Computed values

At the DFT-r2SCAN level, a molybdenum-for-niobium substitution (site 1 of 3) in monoclinic Nb5Ru in C2/m (on 1 of 20 sublattice sites) shows a near-Fermi-level density of states (DOS, window half-width ≈ 0.4 eV) of 0.774 states/eV per atom.

According to r²SCAN+rVV10, triclinic TaMoCo3Al7 in P1 has a near-Fermi-level density of states (DOS, window half-width ≈ 0.4 eV) of 0.660 states/eV per atom.